First-principles data

N2 on Rh(111) at an initial Cp coverage of 1.9 nm⁻² (A = 1.57 nm²) was studied in rev-vdW-DF2 (remark: this method missed its lab check on clean surfaces), where its adsorption energy (negative if bound) equals -0.63 eV.
Within r²SCAN molecular dynamics, the recoil ejection of AlF from the surface of (110)-oriented aluminum with 6.7 × 10¹⁴ fluorine atoms/cm² added to its bare surface (outward normal recoil on the AlF moiety as a whole, bridging ligands shared with neighbours included, surface coordination 7 Al-Al/1 F-Al, Al 3.85 Å down from the highest atom, 0.90 nm² surface cell, 0 K, 4.446 eV, one trajectory) is found to have a greatest force pulling the AlF back of 3.08 eV/Å, a rise of the AlF at the greatest force of 1.01 Å, an angle of its flight from the normal (as the AlF comes clear) of 9 degrees, a kinetic energy of its lateral motion (as the AlF comes clear) of 0.00 eV, a kinetic energy of its rotation and vibration (as the AlF comes clear) of 0.01 eV and a kinetic energy of the slab (as the AlF comes clear) of 0.61 eV.